{"compound": "Mo4Pd7Pt", "space_group": "C2", "method": "AM05", "remark": "doubtful: it includes the strain energy of another functional's geometry", "E_f [eV atom⁻¹]": -0.17}
{"compound": "monoclinic InGa₃N₂Sb₂", "space_group": "No. 8", "method": "MACE-MPA-0 (machine-learned potential)", "E_f [eV atom⁻¹]": 0.01}
{"compound": "ZrPdIn5", "space_group": "P4/mmm", "method": "HSE06", "E_f [eV atom⁻¹]": -0.36}
{"compound": "tetragonal Mn₄FePtNi₄", "space_group": "No. 99", "method": "PBEsol", "E_f [eV atom⁻¹]": 0.04}
{"compound": "hexagonal Mg₂Al₃B₁₀", "space_group": "No. 191", "method": "SCAN+rVV10", "remark": "doubtful: it includes the strain energy of another functional's geometry", "E_f [eV atom⁻¹]": -0.16}
{"compound": "HfNi6Ge6", "space_group": "P6/mmm", "method": "HSE06", "remark": "doubtful: it includes the strain energy of another functional's geometry", "E_f [eV atom⁻¹]": -0.37}
{"compound": "orthorhombic ScInMnSe₃", "space_group": "No. 63", "method": "PBEsol", "remark": "not the ground state", "E_f [eV atom⁻¹]": -0.87}
{"compound": "monoclinic Sr₄Pb₄Si₃Ge", "space_group": "No. 6", "method": "PBEsol", "E_f [eV atom⁻¹]": -0.28}
{"compound": "monoclinic Ga₅AsNSb₃", "space_group": "No. 8", "method": "SevenNet-0 (machine-learned potential)", "E_f [eV atom⁻¹]": -0.06}
{"compound": "Pd3Ni5", "space_group": "R-3m", "method": "MACE-MPA-0 (machine-learned potential)", "E_f [eV atom⁻¹]": 0.08}
{"compound": "tetragonal Cd₅SeTe₄", "space_group": "No. 119", "method": "r2SCAN", "E_f [eV atom⁻¹]": -0.59}
{"compound": "stannite-type Cu₂HgGeS₄", "method": "PBEsol", "E_f [eV atom⁻¹]": -0.34}